First-principles data

AcGaN2 (P3121) | DD-r2SCANH with spin-orbit coupling | calculated VBM–CBM gap 3.31 eV
V2O5 (C2/m) | Meep, on r2SCAN+rVV10 with the gap of HSE06 | polarization extinction ratio (PER) of the wire grid at 248 nm 17.2 dB | WGP transmission T (λ = 248 nm) 54 %
Hg3Pb2 (I-43d) | a learned potential, on a structure that the potential relaxed and DFT didn't | volume of the MLFF-optimized structure without DFT optimization 28.16 Å3/atom | MLFF formation energy E_form of the MLFF-optimised structure without DFT re-optimisation 0.149 eV per atom | ΔE_MLIP vs. competing phases (MLIP-relaxed, not DFT-relaxed) 149 meV per atom
Ba₄As₃ (I4̄3d, cubic) | DFT-LDA | E_form -1.12 eV per atom
Y2BiTe (P63/mmc), spin-orbit: if heavy | the bands' velocities (r2SCAN, with PBEsol's spin-orbit correction) | unscreened free-carrier plasma energy (r2SCAN meta-GGA, any SOC correction included) 3.28 eV
Cs3KGe (I-43m) | r²SCAN | modulus of rigidity 1 GPa | E 3 GPa
Li₁₃Cr₃Mn₂Si₁₀HF₁₀ (P4/mmm, tetragonal) | r²SCAN | calculated minimum direct energy gap 0.35 eV
TbNiAl₄Ge₂ (R3̄m, rhombohedral) | r²SCAN | K0 95 GPa
Ba3IrBi (Cmcm) | r2SCAN+rVV10 | net magnetic moment μ 0.00 μB per atom
Ta₂V₄O₉ (P321, trigonal) | HSE06, on the structure from r2SCAN+U, of the electrons alone, at long wavelengths | refractive index n 2.464 | refractive index anisotropy (Δn) 0.035
GaN (P42/mnm) | Boltzmann equation in r2SCAN | fraction of the phonon thermal conductivity carried by interband tunneling at 300 K (r2SCAN BTE) 0.10 % | max/min LTC anisotropy at 300 K (DFT-r2SCAN + BTE) 1.43 | lowest directional κL at 300 K (r2SCAN, phonon BTE) 137.93 W/mK | average relative linewidth ⟨Γ/ω⟩ at 300 K from the r2SCAN phonon Boltzmann equation 0.54 % | r2SCAN direction-averaged lattice thermal conductivity κL at 300 K 157.9 W/mK; vs lab value: GaN (P63mc): thermal conductivity 2 W/(cm K) (300 K)
LiGa₂SnSb (R3m, rhombohedral) | r2SCAN+rVV10 | crystal density 5.33 g/cm^3 | E_compound − E_competing phases 16 meV per atom | cohesive energy (E_coh) 3.04 eV per atom | density of states at the Fermi energy 0.03 per eV per atom
CdInGaSnP4 (I-4) | HSE | calculated VBM–CBM gap 1.52 eV
Li₁₂Ca₂La₂Te₃ (R3̄m, rhombohedral) | r²SCAN | crystal density 2.79 g/cm^3 | E_compound − E_competing phases 59 meV per atom | cohesive energy (E_coh) 2.53 eV per atom | density of states at the Fermi energy 0.47 per eV per atom
BaMgPt2O6 (P-31m), temperature: 300 | HSE | phonon thermal conductivity in the direction of highest conductivity at 300 K from HSE06 Boltzmann transport calculations 12.49 W/mK | isotropic average of κl at 300 K in the absence of isotopic disorder (HSE06 Boltzmann transport calculation) 9.19 W/mK | four-phonon scattering fraction for heat-carrying phonons at 300 K (BTE, HSE06) 7.7 % | κ-weighted median phonon MFP (HSE06, BTE, 300 K) 22.9 nm | BTE-calculated a-axis lattice thermal conductivity κL at T = 300 K at the HSE06 level 12.49 W/mK | lattice contribution to the thermal conductivity along b at 300 K (Boltzmann transport, HSE06 hybrid functional) 12.49 W/mK
Ta₉WGa₆C₂(21̄1̄2) (P312, trigonal) | r²SCAN | vacuum work function 4.44 eV